{"compound": "Ag2HgSiTeS3", "space_group": "Cm", "system": "element: S", "method": "r2SCAN, with a core hole", "average S 2p3/2 binding energy (core-hole method) [eV]": 161.81, "site-to-site spread in S 2p3/2 binding energy (max − min) [eV]": 0.03}